Calculated properties

DFT-HSE06 run on SrPt3C [P4mm] finished: electronic DOS in a window of about ±0.4 eV centered on the Fermi energy = 0.124 states/eV per atom
MS2 run on CaHgGe [No. 194] (remark: doubtful) finished: electronic DOS in a window of about ±0.4 eV centered on the Fermi energy = 0.225 states/eV per atom
DFT-PBEsol run on PtCu₃ [No. 166] finished: electronic DOS in a window of about ±0.4 eV centered on the Fermi energy = 0.340 states/eV per atom
DFT-PBEsol run on Nb₂IrPtSi₂ [No. 14], (2+2) SL finished: electronic DOS in a window of about ±0.4 eV centered on the Fermi energy = 0.475 states/eV per atom, arithmetic mean of the Voigt and Reuss shear moduli = 118.2 GPa, Hill Young's modulus EH = 306.5 GPa, Poisson's ratio (Hill) = 0.296, longitudinal sound speed in the polycrystalline material = 5.883 km/s, polycrystalline shear wave velocity = 3.167 km/s
DFT-r2SCAN run on FeCo₃Al₂ [No. 123] finished: electronic DOS in a window of about ±0.4 eV centered on the Fermi energy = 0.277 states/eV per atom, spin polarization P close to the Fermi level = 19.56 %, largest atomic spin magnetic moment = 2.962 μB
TASK run on PdPtSe4 [P21/c], 1 + 1 superlattice finished: electronic DOS in a window of about ±0.4 eV centered on the Fermi energy = 0.558 states/eV per atom
DFT-r2SCAN run on Co₂CuAl₂ [No. 107] finished: electronic DOS in a window of about ±0.4 eV centered on the Fermi energy = 0.501 states/eV per atom
DFT-r2SCAN run on Ti₄MoCo₃ [No. 123] finished: electronic DOS in a window of about ±0.4 eV centered on the Fermi energy = 0.928 states/eV per atom
WC run on HfTiGe [P4/nmm] finished: electronic DOS in a window of about ±0.4 eV centered on the Fermi energy = 0.772 states/eV per atom
DFT-PBEsol run on LaNb₂Si₂C [No. 123] finished: electronic DOS in a window of about ±0.4 eV centered on the Fermi energy = 0.553 states/eV per atom
v2-sregTM run on Zr3Ru2Ir [P4/mmm] finished: electronic DOS in a window of about ±0.4 eV centered on the Fermi energy = 0.610 states/eV per atom
DFT-PBEsol run on CrFeNi₈ [No. 83], (1+1) SL (remark: doubtful) finished: electronic DOS in a window of about ±0.4 eV centered on the Fermi energy = 1.370 states/eV per atom, spin polarization P close to the Fermi level = -29.87 %, largest atomic spin magnetic moment = 2.586 μB
DFT-r2SCAN run on ordered Ba₀.₅Sr₀.₅O₄ [No. 10], (2+2) SL (remark: doubtful: the cells may differ in a second way, such as a distortion that only some of them made, so their differences needn't come from the stated change) finished: electronic DOS in a window of about ±0.4 eV centered on the Fermi energy = 0.780 states/eV per atom
DFT-PBEsol run on Hf₂Ir₃Ni₃ [No. 47] finished: electronic DOS in a window of about ±0.4 eV centered on the Fermi energy = 0.776 states/eV per atom
DFT-PBEsol run on B19 WIr [Pmma] finished: electronic DOS in a window of about ±0.4 eV centered on the Fermi energy = 0.630 states/eV per atom
r2SCAN-L run on ordered GaAs₀.₂₅P₀.₂₅Sb₀.₅ [No. 166], (2+2) SL finished: electronic DOS in a window of about ±0.4 eV centered on the Fermi energy = 0.444 states/eV per atom